Computed values

* ScRu$_{3}$Be$_{2}$Al$_{6}$ (space group #191), (20$\bar{2}$1) face: PBEsol vacuum work function 4.46 eV